formula & space group & case & measured & theory & remark & result \\
\hline
Hf2VCr2N5 & R3m & - & - & GGA-PBEsol & doubtful & average volume per atom 9.6 A^3/atom \\
Cd$_2$Sn$_2$AsSb$_3$ & #5 & -2.25% (100) biaxial strain & - & GGA-PBEsol & - & strain energy 5.881 meV atom⁻¹; average in-plane stress (tensile positive) -1.287 GPa \\
Sn$_3$Ge$_2$Si$_3$ & #156 & - & - & HSE & doubtful: it includes the strain energy of another functional's geometry & formation energy per atom 0.19 eV atom⁻¹ \\
C$_8$H$_8$N$_2$S$_2$ & #15 & external pressure of 3 GPa & - & HSE06+D3 & - & theoretical bandgap 1.76 eV \\
W$_5$Co & #65 & - & - & BEEF-vdW & - & net spin moment 0.28 μB per atom \\
Zr6GeSb2 & P-62c & - & - & GGA-PBEsol & - & DOS within ~0.4 eV of E$_F$ 0.610 states/eV per atom \\
Si$_2$H$_7$NS & #9 & - & - & GW (G0W0 from HSE06) & - & theoretical min. direct gap 5.278 eV \\
Nb$_2$Ti$_3$Mo$_4$ & #164 & - & - & HSE & - & average volume per atom 16.2 A^3/atom \\
V$_4$AlGa & #65 & - & - & r²SCAN & - & average volume per atom 13.9 A^3/atom \\
TiGaBr6 & R-3 & - & - & GGA-PBEsol & - & formation energy per atom -1.08 eV atom⁻¹ \\
Mn$_2$Rh$_3$Sb & #164 & -3% (0001) biaxial strain & - & GGA-PBEsol & - & lattice parameter a 4.211 Å; unit-cell parameter c 5.517 Å; crystallographic density D$_x$ 10.59 g/cm^3; average nearest-neighbor distance 2.593 Å; min. Mn–1NN distance 2.581 Å; longest Mn–neighbour distance in the first coordination sphere 3.080 Å \\
PbGe$_2$Br$_6$ & #12 & - & - & LDA & - & m$_e$* 0.36 m_0 \\
PbSnSeTe & #25 & (001) in-plane biaxial strain of +2.4%, no out-of-plane cell relaxation & - & SOGGA & - & strain energy 11.69 meV atom⁻¹; average in-plane stress (tensile positive) 2.545 GPa \\
WCr$_4$Al & #216 & - & - & HSE & - & average volume per atom 12.4 A^3/atom \\
ScCu$_5$Sb & #123 & - & - & HSE & - & formation energy per atom 0.06 eV atom⁻¹ \\
CrPd$_2$Zn$_6$ & #12 & - & - & MACE-MPA-0 (machine-learned potential) & - & formation energy per atom -0.20 eV atom⁻¹ \\
C$_4$H$_5$NO$_4$Se & #2 & uniaxial strain ∥ [010]: +2.4%, transverse dimensions constant & - & HSE06+D3(BJ) & - & theoretical min. direct gap 4.815 eV; strain energy 0.177 meV atom⁻¹; tension-positive uniaxial stress 0.353 GPa \\
PdNb$_2$Se$_6$ & #12 & -1.5% (100) biaxial strain & - & HSE06+D3(BJ) & - & theoretical bandgap 0.00 eV \\
Ta$_3$Nb$_4$Co$_6$ & #166 & (0001) in-plane biaxial strain of +1.5%, no out-of-plane cell relaxation & - & GGA-PBEsol & - & DOS within ~0.4 eV of E$_F$ 1.066 states/eV per atom; strain energy 9.542 meV atom⁻¹; average in-plane stress (tensile positive) 7.622 GPa \\
TaCoIrNi & #47 & - & - & HSE03 & - & DOS within ~0.2 eV of E$_F$ 0.278 states/eV per atom; spin polarization near the Fermi level 23.58 %; largest single-site spin moment (m$_{max}$) 1.518 μ_B \\
CSe$_2$ & #167 & external pressure of 1 GPa & - & HSE06+D3 & - & lattice parameter a 12.27 Å; unit-cell parameter c 15.76 Å; crystallographic density D$_x$ 3.298 g/cm^3; average nearest-neighbor distance 1.685 Å; average distance from the Se site to its first coordination shell 1.685 Å \\
L12 FePt$_3$ & - & [111] axis strained uniaxially by +0.8% & unstrained FePt3 (Cu3Au type, Pm-3m): ordered moment = 3.3 μB (for Fe, atomically ordered, neutron diffraction) & r²SCAN & not the ground state & DOS within ~0.2 eV of E$_F$ 0.755 states/eV per atom; average band velocity magnitude at E$_F$ 4.172 10⁵ m/s; spin polarization near the Fermi level -26.21 %; largest single-site spin moment (m$_{max}$) 3.515 μ_B; strain energy 0.825 meV atom⁻¹; tension-positive uniaxial stress 2.294 GPa \\
Hf2Ni2AlAs & I-42d & +2% uniaxial strain along [001], other dimensions held & - & HSE & - & theoretical bandgap 0.70 eV \\
Rh$_2$MnIn & #123 & FM configuration & - & r²SCAN & - & largest single-site spin moment (m$_{max}$) 3.905 μ_B \\
Fe$_4$CoGa$_5$ & #123 & - & - & GGA-PBEsol & - & average volume per atom 11.8 A^3/atom \\
Ba3Mg3In2Ga & P-62m & +1% biaxial strain in the (11-20) plane & - & r2SCAN+SOC & - & average volume per atom 33.0 A^3/atom \\
Si$_7$Ge$_2$Sn$_5$ & #160 & - & - & r²SCAN & - & average volume per atom 25.5 A^3/atom \\
FeCoPCl & Pmm2 & on the lattice of FeCoPBr & - & LDA & - & DOS within ~0.2 eV of E$_F$ 0.691 states/eV per atom; average band velocity magnitude at E$_F$ 2.134 10⁵ m/s \\
HfTa$_3$Nb$_4$ & #65 & - & - & LDA & doubtful: it includes the strain energy of another functional's geometry & formation energy per atom 0.06 eV atom⁻¹ \\
PbCdSe$_2$ & #156 & external pressure of 4 GPa & - & LDA & - & harmonic mean of the directional hole effective masses 0.809 m_0 \\
SnGeO$_3$ & #162 & - & - & r2SCAN+rVV10 & - & strong-absorption onset (α = 10 μm⁻¹) 2.160 eV; power reflection coefficient at 589 nm 23.11 %; 589 nm refractive index 2.797; k at 589 nm 0.365; 193 nm refractive index 1.998; k at 193 nm 0.883 \\
Cu$_2$NbVO$_6$ & #146 & - & - & HSE & - & theoretical bandgap 1.90 eV \\